Computed values

Crystal  Symmetry  Case  Functional  Remark  Substitution energy [eV]
As3Cd4Na  R-3m  Al incorporated on the Cd sublattice (3-fold site), 1 in 16  HSE  doubtful: it includes the strain energy of another functional's geometry  0.2
Ni2P2Sc  P-3m1  Ta incorporated on the Sc sublattice, 1 in 6  r2SCAN+SOC  -  1.5